Simulation summary

## aqueous [Hf(O2)(OH)4(H2O)]²⁻, pentagonal bipyramidal, singlet, ligand bound by 2 O; ligand, in any protonation state: peroxide
B3LYP-D4/C-PCM with 12 explicit outer waters results
average distance between Hf and the ligand's coordinating O: 2.106 angstrom
⟨r(Hf–OOH)⟩: 2.144 angstrom
average Hf–OH₂ bond length: 2.338 angstrom
count of donated hydrogen bonds to outer-sphere water: 5
number of solute–outer water hydrogen bonds with the solute as acceptor: 11